DFT results

Formula & Symmetry & Method & Volume [Å³/atom] \\
\hline
Zr2TiNb & Fm-3m, cubic & DFT (r2SCAN) & 21 \\